Calculated properties

## orthorhombic titanium disilicide (TiSi2) [Fddd, No. 70], interstitial F (F_i) diffusion, with a the shortest axis and c the longest, in the fastest direction, along [100], under 1 bar each of HF and H2, as if the solution stayed dilute and no compound formed
RPBE + harmonic transition-state theory on rescaled r2SCAN geometries and vibrations results
remark: not checked against measurements
log10 P (permeability in atoms/m/s, T = 100 °C): -26.6
log10 P (permeability in atoms/m/s, T = 400 °C): -7.0
log10 P (permeability in atoms/m/s, T = 800 °C): 2.4

## hydrogen-terminated Si(001)-2×1 surface, in-plane strain −1.5% (positive = tensile), reaction SiH2(g) + H* → SiH3* (insertion in a surface bond) at a surface Si atom, 2.29 nm² cell
ωB97M-V//r2SCAN+rVV10 results
remark: not checked against measurements; a structure isn't fully relaxed
E(product) − E(separated reactants): -2.68 eV

## yttrium- and silicon-doped Pca2_1 HfO2 with the two dopants on 6.25% and 3.12% of the cation sites respectively and 1.56% of the O sites vacant for charge compensation, stress-free, one quasi-random Hf29Y2SiO63 cell
r2SCAN+rVV10 results
remark: not checked against measurements
arithmetic mean of the Voigt and Reuss bulk moduli: 211 GPa
G_H: 101 GPa

## an isolated pair of neutral Hf atoms, lowest electronic state found, spin-unrestricted
scalar-relativistic r2SCAN results
expectation value of the total spin-squared operator S² at r = 1.5 Å: 1.01
expectation value of the total spin-squared operator S² at r = 1.6 Å: 1.01
expectation value of the total spin-squared operator S² at r = 1.8 Å: 2.01
expectation value of the total spin-squared operator S² at r = 2 Å: 2.03
expectation value of the total spin-squared operator S² at r = 2.2 Å: 2.04

## a-HfO2 with a surface OH coverage of 6.7 per nm², reaction C5H13O2Si* + H* → C3H8 + C2H6O2Si* at a full inhibitor layer of trimethoxy(propyl)silane (bound by Si(nPr)(OMe)3 + H* → SiC5H13O2* + CH4O; 2.5 per nm²), 1.19 nm² cell
r2SCAN+rVV10 results
remark: one patch of a glass that a learned potential made
Bader charge of the reacting O atom at the transition state: -1.31 e
Bader charge of the reacting H atom at the transition state: 0.11 e
Bader charge of the reacting Si atom at the transition state: 3.21 e
Bader charge of the reacting C atom at the transition state: -0.25 e

## isolated neutral Ti–Ga atom pair, lowest electronic state found, spin-unrestricted
scalar-relativistic r2SCAN results
expectation value of the total spin-squared operator S² at r = 0.25 Å: 3.76
expectation value of the total spin-squared operator S² at r = 0.3 Å: 3.77
expectation value of the total spin-squared operator S² at r = 0.35 Å: 3.77
expectation value of the total spin-squared operator S² at r = 0.4 Å: 0.75
expectation value of the total spin-squared operator S² at r = 0.45 Å: 3.77
expectation value of the total spin-squared operator S² at r = 0.5 Å: 3.77

## ZrCp(NMe2)3 adsorbed on a free monolayer of MoS2, coverage 0.72 per nm², intact
r2SCAN+rVV10 results
remark: not checked against measurements
E_ad (negative values indicate attraction to the surface): -0.76 eV

## amorphous mixed oxide of indium, gallium and zinc in the atomic proportions 1:4:1, Ga atom (neighbours O at 1.81, 1.88, 1.90 and 1.95 Å; nearest metal Ga at 2.75 Å; 2.08 Å from the defect) at an O vacancy (charge +1; the missing O was bonded to 3 Ga; nearest metals Ga at 1.7 Å, Ga at 2.0 Å, Ga at 2.1 Å, Ga at 2.8 Å and Ga at 3.4 Å)
r2SCAN meta-GGA results
remark: a learned potential made the glass; this form is never the stable one in HSE06
spin-up minus spin-down s-electron count in the atomic PAW sphere: 0.004 electrons
on-site p spin magnetisation within the PAW radius: 0.004 electrons
d-orbital spin population in the atom's PAW sphere: 0.005 electrons

## the gas-phase dissociative electron attachment e⁻ + BOF → BO + F⁻
CCSD(T)//ωB97X-D3(BJ) results
remark: not checked against measurements
thermochemical onset at 0 K: 3.50 eV

## freestanding anatase (I41/amd) TiO2 (101) slab with 4 cation layers, 2×1 cell, with 1 × (O replaced by 2 F) on each face per 39 Å² cell
r2SCAN on r2SCAN+rVV10 geometries results
remark: not checked against measurements; these methods wrongly put other TiO2 phases below rutile
energy relative to the bulk rutile (P42/mnm) phase and free HF and H2O at 0 K: -28.1 meV per cation
relative energy of the corresponding bulk phase (bulk rutile, P42/mnm, taken as zero): -42.5 meV per cation

## zinc monoxide (ZnO), C at the O position (C_O), charge -1, spin 1/2, about C1 symmetry, nucleus: O with 4 Zn at 1.95 to 2.03 Å, 3.24 Å from the atom with the most spin, mean of 2 alike
r2SCAN on HSE06 geometries results
remark: in a test radical the isotropic part was over 25% off the all-electron value
¹⁷O A_iso: -13.5 MHz
anisotropic ¹⁷O hyperfine coupling constant b (A∥ = a + 2b): -4.12 MHz

## GaN (wurtzite), Mg content 8.33% and Si content 8.33% of cation sites, (0001) film at 0% biaxial strain, one quasi-random Ga40Mg4Si4N48 cell
HSE06 on r2SCAN+rVV10 geometries results
remark: this method missed its lab check
calculated band gap (counting any defect levels): 3.14 eV

## a-Si3N4 surface bearing 4.3 NH2 groups and 4.3 NH groups per nm², reaction [C5H9O2]* + Mo(CO)6 → [C5H9O2]Mo(CO)5* + CO at a full inhibitor layer of pivalic acid (bound by tBuCOOH + NH2* → C5H9O2* + NH3; 3.4 per nm²), 1.16 nm² cell
r2SCAN+rVV10 results
remark: not checked against measurements; from a constrained structure, not a true saddle; its edge-sharing tetrahedra may be unusually reactive; one patch of a glass that a learned potential made; the slab has a lower form
saddle-point energy relative to the isolated reactants: 1.35 eV
activation barrier relative to the adsorbed state: 1.71 eV

## aqueous reaction of H2O2 with Ge(GeH3)2F-GeH3 (a model cluster for germanium) that oxidizes the Ge–Ge bond, 3 further explicit waters, etchant at 1 mol/L, multistep oxidation
ωB97M-V/SMD//B3LYP-D4 results
remark: this method missed its lab check; ωB97M-V's barriers for Ge and SiGe are far above those from measured etch rates
in vacuo electronic energy contribution to the free energy of activation at 25 °C: 50.1 kJ mol⁻¹
ΔΔG‡_solv (continuum model, 25 °C): 29.9 kJ mol⁻¹
zero-point component ΔE_ZPE of the Gibbs activation energy at 25 °C: 0.1 kJ mol⁻¹
thermal enthalpy term ΔH‡_therm of the Gibbs energy of activation at 25 °C: 0.8 kJ mol⁻¹
−TΔS contribution to ΔG‡ at 25 °C: 52.9 kJ mol⁻¹

## AlN (wurtzite), O content 6.25% of anion sites, compensating cation vacancies 2.08% of cation sites, stress-free, Al47N45O3 cell
r2SCAN meta-GGA results
remark: not checked against measurements
unit-cell dimension a: 3.108 Å
unit-cell dimension along the c axis: 4.969 Å

## substitutional N at the O site in amorphous InGaZnO4 quenched at 270 K/ps, at an O site originally bonded to Ga at 1.82 Å, In at 2.14 Å, In at 2.32 Å
HSE06 (relaxed in HSE06) results
remark: a learned potential made the glass; not checked against measurements, and a related check on crystals missed; one site in one model
reaction energy for filling the oxygen vacancy with ½N2 (charge state 0 → -1, Fermi level at the CBM, negative if favorable): 0.45 eV
reaction energy for filling the oxygen vacancy with ½N2 (charge state +2 → -1, Fermi level at the CBM, negative if favorable): 0.51 eV

## interstitial H in amorphous In-Ga-Zn-O with an In:Ga:Zn atomic ratio of 1:2:1, mean over sites
r2SCAN meta-GGA results
remark: a learned potential made the glass; not checked against measurements; the RPA puts such levels lower in energy
depth of the (+1/-1) level below the conduction band edge with only the hydride included in charge state -1: -0.83 eV

## SiH3SiH2SiH2(ads) → SiH2SiH2(ads) + SiH3(ads) on mixed-terminated (Ni/Si) NiSi(111)
RPBE//rev-vdW-DF2 results
activation barrier relative to the adsorbed reactant: 0.68 eV

## solid Mo(iPr-amd)(C5Me5)(NtBu), molecular crystal, space group P212121, 4 formula units per primitive cell
rev-vdW-DF2 results
density: 1.285 g/cm3
minimum lattice parameter, min(a, b, c): 9.015 Å
lattice constant along the cell axis of intermediate length: 14.758 Å
longest unit-cell edge: 17.238 Å

## electron-induced loss of a singly charged iodine cation from gas-phase AlHI leaving neutral AlH and 2 free electrons
PBE0-D3(BJ)//ωB97X-D3(BJ) results
remark: not checked against measurements
thermochemical onset at 0 K: 12.75 eV

## a 5-layer stack of WS2 in AbA CaC BcB CbC BaB stacking, sites lettered from the bottom, anions in capitals
optB86b-vdW results
remark: not checked against measurements
interlayer gap d between layers 1 and 2 from the bottom, measured between facing atomic planes: 3.067 Å
interlayer gap d between layers 2 and 3 from the bottom, measured between facing atomic planes: 3.065 Å
interlayer gap d between layers 3 and 4 from the bottom, measured between facing atomic planes: 3.074 Å
interlayer gap d between layers 4 and 5 from the bottom, measured between facing atomic planes: 3.067 Å

## amorphous SiO2 surface at a coverage of 4.1 OH per nm², C atom (in a molecule with no bond to the surface; bonded to O and Ru; C-O 1.14 Å, C-Ru 1.93 Å; one of 2 alike) of intact adsorbed tricarbonyl(1,3-cyclohexadiene)ruthenium, coverage 0.69 per nm²
r2SCAN on r2SCAN+rVV10 geometries results
remark: one small patch, and a learned potential made the glass; the surface is metastable, as it has a lower form
Bader atomic charge q(C) in the electronic ground state: 1.01 e
Bader charge on core-ionised C, counting the hole's positive charge: 0.45 e
screening electrons gained by the adsorbate with the core hole (Bader count, which overstates charge transfer): 0.06

## gas-phase reaction SiMe2(NMe2)2 + NH3 → SiMe(NH2)(NMe2)2 + CH4
CCSD(T)//PBE0-D3(BJ) results
reaction enthalpy change, ΔH_rxn (298 K): -67.8 kJ mol⁻¹

## cuprite (red copper oxide), N at the O position (N_O), charge -1, atom: O with 4 Cu at 1.83 to 1.87 Å, 3.7 Å from the defect
r2SCAN ΔSCF results
remark: such values missed their lab check
ΔBE(O 1s) vs. defect-free bulk: -0.57 eV
O 1s initial-state CLS vs. defect-free bulk: -0.57 eV
final-state contribution to the O 1s core-level shift relative to the perfect crystal: 0.00 eV

## hexagonal pentatitanium trisilicide (Ti5Si3) [P63/mcm, No. 193], random distribution of Si on the Ti sublattice, 6.2 per 100 lattice sites, or 10% of the Ti sites, atoms at rest, averaged over directions
r2SCAN + Kubo-Greenwood on PBEsol geometries results
remark: not checked against measurements; the host has few or slow carriers, so it may be off severalfold
residual electrical resistivity: 183 μΩ cm
residual resistivity per unit defect concentration: 29 μΩ cm per % of sites

## a 3-atom W cluster on monolayer h-BN, unreacted with the surface
r2SCAN+rVV10 results
remark: this method missed its lab check
energy of the heaped or upright form less the flat-lying form: 0.66 eV

## rutile tin(IV) oxide [P42/mnm, No. 136], interstitial Mn atom (Mn_i), with the pure elements as reservoirs
r2SCAN with HSE06 band edges results
remark: a lower state may be missing; an unsure finite-size correction; not checked against measurements
formation energy with the Fermi level at midgap: -2.19 eV
equilibrium charge state for a mid-gap Fermi level: 3 e

## layered hexagonal (held flat) GaN with Ca on 16.7% of the cation sites and Zr on 16.7% of the cation sites, stress-free, one quasi-random Ga32Ca8Zr8N48 cell
DFT-LDA results
remark: not checked against measurements
total energy difference with respect to the wurtzite phase: 213.6 meV per formula unit

## amorphous In-Ga oxide (In:Ga = 3:1), O atom (bonded to 3 In and 1 Ga; 2.97 Å from the defect) at interstitial H (charge -1; as a hydroxyl; nearest metals Ga at 2.4 Å, Ga at 2.5 Å, In at 2.7 Å, Ga at 2.8 Å and In at 3.0 Å)
r2SCAN meta-GGA results
remark: such values missed their lab check; a learned potential made the glass; it may ionize in a larger cell; metals trap two of the electrons, and in HSE06 such forms are almost never as stable as charge +1; includes a lasting rearrangement of the glass
¹⁷O quadrupolar coupling constant C_Q: -2.72 MHz
asymmetry η_Q of the quadrupole coupling tensor: 0.79

## AlN(0001), with NH2 on three in four of the top Al atoms and NH3 on the rest, reaction N-H* + HfCp2Me2 → N-Hf(C5H5)2Me* + CH4 (HfCp2Me2 = bis(cyclopentadienyl)dimethylhafnium), 1.00 nm² cell, gas at 10 Pa
transition-state theory on r2SCAN+rVV10 results
remark: this method missed its lab check on sticking probabilities; a higher saddle may lie on the way; an approximate top, which may be no true saddle; the polar slab has an unscreened field; the saddle may be that of another motion; with estimated vibrations
Arrhenius E_a of the reaction from the adsorbed state at 250 °C: 2.23 eV
log10 A (s⁻¹), reaction from the adsorbed state, 250 °C: 11.9
log10 of the rate constant from the adsorbed state in s⁻¹ at 250 °C: -9.6
log10 of the reverse rate constant in s⁻¹ at 250 °C: -5.8
log10 of the fraction of impinging molecules that react at 250 °C: -21.3

## one In atom on free-standing graphene with a divacancy whose 4 rim atoms are alternately substituted by N and O
RPBE on r2SCAN+rVV10 geometries results
remark: not checked against measurements
permeation barrier across the sheet, referenced to the landing site: 2.10 eV

## a-Ta2O5 with a surface OH coverage of 4.7 per nm², reaction O-H* + MoCl5 → O-MoCl4* + HCl at a full inhibitor layer of butanethiol (bound by BuSH + OH* → C4H9S* + H2O; 3.1 per nm²), 1.27 nm² cell
r2SCAN+rVV10 results
remark: not checked against measurements; one patch of a glass that a learned potential made; other bonds change too; the reference layer relaxed to a lower form; the slab has a lower form
ΔE, separated reactants → adsorbed products: -0.50 eV
reaction energy between isolated reactants and isolated products: -0.32 eV